Computed values

1. α-NaFeO2-type HfSrN2, Nb replacing Hf: r²SCAN with HSE06 band edges donor level (+1/0) above Ev 1.19 eV, donor level (+1/0) below Ec 0.00 eV
2. rhombohedral ZrBaO3 (space group R-3c, rhombohedral), Al replacing Zr: r²SCAN with HSE06 band edges (remark: further charges may be stable) 300 K emission peak width (FWHM) for capture of a CBM electron by the 0 charge state 0.66 eV
3. monoclinic CaS2C2N2 (space group C2/c, monoclinic), Eu replacing Ca, reservoirs: phases into which the host would decompose: r²SCAN with HSE06 band edges formation energy with the Fermi level at midgap 0.03 eV
4. Bi2NiGaO6 (space group R3), (0001) surface, ending in Ga over 3 O, from the bulk band edges: HSE06 electron affinity χ 4.7 eV
5. zinc-blende GaP (space group F-43m, cubic), defect pair of a Ga vacancy and Zn replacing Ga: r²SCAN (remark: Zn_Ga–v_Ga(0) can rearrange into a lower defect; the host may rearrange around Zn_Ga–v_Ga(0); Zn_Ga–v_Ga(-1) can rearrange into a lower defect; the host may rearrange around Zn_Ga–v_Ga(-1); Zn_Ga–v_Ga can rearrange into a lower defect) acceptor level (0/-1) above Ev 0.33 eV
6. beta-GaSe (space group P6_3/mmc, hexagonal), Br replacing Se: r²SCAN+rVV10 with HSE06 band edges donor level (+1/0) above Ev 1.24 eV, donor level (+1/0) below Ec 0.64 eV, acceptor level (0/-1) above Ev 1.32 eV, acceptor level (0/-1) below Ec 0.56 eV
7. trigonal TiCr2LiSe6 (space group P-3m1, trigonal), neutral Se vacancy, Wyckoff 2d, x = 1/3, y = 2/3, z = 0.1, selenium-rich growth: r²SCAN+rVV10 formation energy without structural relaxation 2.12 eV, change in total magnetization 1.3 μ_B
8. rhombohedral RhGaO3 (0001) surface (space group R-3, rhombohedral), Ga termination above 3 O: r²SCAN filled surface-state position with respect to the VB maximum 0.38 eV, half the trace of the surface stress tensor (tensile positive) -1.9 N/m
9. rhombohedral TlKO2 (21-34) surface (space group R-3m, rhombohedral), TlKO2 termination above TlKO2: r²SCAN surface energy per unit area 0.6 J/m^2
10. zinc-blende BP (space group F-43m, cubic), neutral P vacancy, P-rich: r²SCAN formation energy without structural relaxation 6.49 eV, change in total magnetization 1 μ_B
11. orthorhombic PdCaP2O7 (space group Imma, orthorhombic), Cl replacing O, on the 16j site with fractional coordinates 0.22, 0.14, 0.44: r²SCAN with HSE06 band edges number of unpaired spins in charge state +1 0.00, number of unpaired spins in charge state 0 1
12. cubic Al20Cr2La (110) surface (space group Fd-3m, cubic), half a layer of CrAl termination above 2 Al: r²SCAN half the trace of the surface stress tensor (tensile positive) 1.7 N/m
13. scheelite-type LuVO4 (space group I41/a), interstitial V: HSE06 transition level (+2/0) above Ev 2.57 eV, transition level (+2/0) below Ec 1.61 eV
14. α-quartz SiO2 (space group P3_221, trigonal), defect pair of H in an interstitial position and C replacing Si: PBE0 transition level (+1/-1) above Ev 5.35 eV
15. Hf3TiN4 (space group R-3m), (01-18) surface, ending in Hf3TiN4 over Hf3TiN4: r²SCAN surface energy per unit area 1.6 J/m^2
16. B82-AlZr2, single molybdenum impurity atom: r²SCAN (remark: it replaces Zr; with a chemical potential of -0.03 eV for the replaced atom) solution energy relative to the elemental solute 0.59 eV